Calculated properties

ordered Cs0.5Rb0.5CuF3 in I422, no. 97
functional: MS-B86bl
atomic volume: 17.4 Å^3/atom

Pd12In3Sn in P4/mmm, no. 123
functional: HSEsol
computed band-gap energy: 0.00 eV

AgAlSe2O8 in C2/m, at 2 GPa
functional: TPSS
electron effective mass: 0.45 m0

orthorhombic BeSiN2 in Pna21, no. 33, -1.5% biaxial strain in the (010) plane, other dimensions held
functional: r2SCAN
reciprocal of the direction-averaged inverse hole effective mass: 0.758 m0
strain energy per atom: 7.771 meV/atom
avg. in-plane stress (+ = tension): -9.668 GPa